Calculations on RhTe₆Cl₃ in R3̄c with G0W0 from r2SCAN (with r2SCAN's spin-orbit coupling added) yield a calculated min. direct gap (G0W0, incl. SOC) of 1.65 eV and a calculated energy of the minimum direct gap above Eg in G₀W₀ with SO coupling of 0.12 eV.
With G0W0 from r2SCAN (with r2SCAN's spin-orbit coupling added), we obtain for CsSnBr₂Cl in Pmc2₁ a calculated min. direct gap (G0W0, incl. SOC) of 1.98 eV and a calculated energy of the minimum direct gap above Eg in G₀W₀ with SO coupling of 0.00 eV.
Calculations on Ca2SbCl in R-3m with G0W0 from r2SCAN (with r2SCAN's spin-orbit coupling added) yield a calculated min. direct gap (G0W0, incl. SOC) of 1.68 eV and a calculated energy of the minimum direct gap above Eg in G₀W₀ with SO coupling of 0.00 eV.
Calculations on indium borate in Pnnm with G0W0 from r2SCAN (with r2SCAN's spin-orbit coupling added) yield a calculated min. direct gap (G0W0, incl. SOC) of 5.53 eV and a calculated energy of the minimum direct gap above Eg in G₀W₀ with SO coupling of 0.05 eV.
Calculations on IrTe₆Cl₃ in R3̄c with G0W0 from r2SCAN (with r2SCAN's spin-orbit coupling added) yield a calculated min. direct gap (G0W0, incl. SOC) of 1.76 eV and a calculated energy of the minimum direct gap above Eg in G₀W₀ with SO coupling of 0.23 eV.
Calculations on Cs2AsF5 in I4mm with G0W0 from r2SCAN (with r2SCAN's spin-orbit coupling added) yield a calculated min. direct gap (G0W0, incl. SOC) of 8.29 eV and a calculated energy of the minimum direct gap above Eg in G₀W₀ with SO coupling of 0.00 eV.
Calculations on lithium monoarsenide in P2₁/c with G0W0 from r2SCAN (with r2SCAN's spin-orbit coupling added) yield a calculated min. direct gap (G0W0, incl. SOC) of 1.43 eV and a calculated energy of the minimum direct gap above Eg in G₀W₀ with SO coupling of 0.24 eV.
Calculations on LiB₃ in I4̄m2 with G0W0 from r2SCAN (without spin-orbit coupling, for such light atoms) yield a calculated min. direct gap (G0W0, incl. SOC) of 1.49 eV and a calculated energy of the minimum direct gap above Eg in G₀W₀ with SO coupling of 0.08 eV.
With G0W0 from r2SCAN (with r2SCAN's spin-orbit coupling added), we obtain for Tl₃SbO₄ in P6₃ a calculated min. direct gap (G0W0, incl. SOC) of 4.13 eV and a calculated energy of the minimum direct gap above Eg in G₀W₀ with SO coupling of 0.21 eV.
With G0W0 from r2SCAN (with r2SCAN's spin-orbit coupling added), we obtain for CaBrCl in Pca21 a calculated min. direct gap (G0W0, incl. SOC) of 7.64 eV and a calculated energy of the minimum direct gap above Eg in G₀W₀ with SO coupling of 0.00 eV.
Calculations on Zn(NH₃)CN₂ in P2₁/c with G0W0 from r2SCAN (with r2SCAN's spin-orbit coupling added) yield a calculated min. direct gap (G0W0, incl. SOC) of 5.69 eV and a calculated energy of the minimum direct gap above Eg in G₀W₀ with SO coupling of 0.13 eV.
With G0W0 from r2SCAN (with r2SCAN's spin-orbit coupling added), we obtain for RbBaInI₄ in Cc a calculated min. direct gap (G0W0, incl. SOC) of 4.47 eV and a calculated energy of the minimum direct gap above Eg in G₀W₀ with SO coupling of 0.05 eV.
Calculations on calcium cyanamide in R3̄m with G0W0 from r2SCAN (without spin-orbit coupling, for such light atoms) yield a calculated min. direct gap (G0W0, incl. SOC) of 6.66 eV and a calculated energy of the minimum direct gap above Eg in G₀W₀ with SO coupling of 0.70 eV.
Calculations on In₂SiF₆ in P3̄m1 with G0W0 from r2SCAN (with r2SCAN's spin-orbit coupling added) yield a calculated min. direct gap (G0W0, incl. SOC) of 6.61 eV and a calculated energy of the minimum direct gap above Eg in G₀W₀ with SO coupling of 0.13 eV.
With G0W0 from r2SCAN (with r2SCAN's spin-orbit coupling added), we obtain for lead tellurite in P2₁/m a calculated min. direct gap (G0W0, incl. SOC) of 3.65 eV and a calculated energy of the minimum direct gap above Eg in G₀W₀ with SO coupling of 0.25 eV.
Calculations on LaAs₂O₄I in Amm2 with G0W0 from r2SCAN (with r2SCAN's spin-orbit coupling added) yield a calculated min. direct gap (G0W0, incl. SOC) of 3.71 eV and a calculated energy of the minimum direct gap above Eg in G₀W₀ with SO coupling of 0.03 eV.